- H/Si(100)-(2×1) at one H per dimer atom, reaction Si-H* + MoO2Cl2 → Si-(MoO2Cl2·H)*, 1.18 nm² of surface per supercell: r2SCAN+rVV10 (remark: this method missed its lab check on barriers; a lower, reacted state exists) ΔE‡ (from the adsorbed state) 0.69 eV
- non-crystalline SiO$_2$ with 4.1 surface OH groups per square nanometer, reaction O-H* + SiH3(NSi2H6) → O-SiH2(NSi2H6)* + H2, 1.45 nm² of surface per supercell: HSE06-D3(BJ)//r2SCAN+rVV10 (remark: r2SCAN+rVV10 missed its lab check on barriers; one patch of a glass that a learned potential made; the slab has a lower form) ΔE‡ (from the adsorbed state) 1.61 eV, transition-state energy referenced to the reactants at infinite separation 0.69 eV
- β-Si3N4(0001) with 6.0 NH2 and 6.0 NH per nm², etch step (*N)2(*NH)Si(CF3) + H2O(g) → (*N)2Si(CF3)(OH) + *NH2 (H2O breaking the Si-N back bond (to *NH)), 1.50 nm² cell: r2SCAN+rVV10 (remark: this method missed its lab check on barriers) ΔE‡ relative to the adsorbed state 2.26 eV, energy of the TS referenced to the separated reactants 1.74 eV, reverse barrier from an intermediate 0.63 eV
- α-Al$_2$O$_3$(0001), hydroxylated, 15.3 bridging OH groups/nm², reaction O-H* + O-WF5* → (O)2WF4* + HF (later ligand exchange; following O-H* + WF6 → O-WF5* + HF; the grafted W is bonded to one O of the surface), slab model with a 1.37 nm² lateral cell: ωB97M-V//r2SCAN+rVV10 (remark: r2SCAN+rVV10 missed its lab check on barriers) ΔE‡ 1.35 eV, E$_b$,rev referenced to the adsorbed products 1.67 eV
- clean (001) surface of silicon with 2×1 periodicity, reaction Ge (second layer) + Si (top layer) → Ge (top layer) + Si (second layer) (direct exchange between the top two layers; the two bonded atoms swap places directly, with no adatom or vacancy to help), slab model with a 2.36 nm² lateral cell: RPBE//r2SCAN+rVV10 (remark: not checked against measurements; a bare dimer is flat rather than buckled in some state) ΔE‡ 1.39 eV, activation energy of the reverse reaction 1.58 eV
- hydroxylated m-HfO$_2$($\bar{1}$11), OH_t = 2.3 nm⁻² and OH_br = 2.3 nm⁻² (t = terminal, br = bridging), reaction O-MoF5* + H2O → O-MoF4(OH)* + HF (co-reactant's ligand exchange; following O-H* + MoF6 → O-MoF5* + HF; the grafted Mo is bonded to two O of the surface), slab model with a 1.31 nm² lateral cell: rev-vdW-DF2//r2SCAN+rVV10 (remark: r2SCAN+rVV10 missed its lab check on barriers; a higher saddle may lie on the way; the barrier may be largely the molecule's release from another site; the reference surface relaxed to a lower form) transition-state energy relative to the adsorbed state 1.80 eV, apparent barrier referenced to separated reactants 0.49 eV, E$_b$,rev referenced to the adsorbed products 0.89 eV
- bare W(110) slab, reaction Mo(C6H6)2 → Mo(C6H6)* + C6H6*, 1.13 nm² of surface per supercell: optB88-vdW//r2SCAN+rVV10 (remark: r2SCAN+rVV10 missed its lab check on barriers; a higher saddle may lie on the way; crowded by its periodic images; the adsorbed molecule has a nearly broken bond) ΔE‡ (from the adsorbed state) 1.33 eV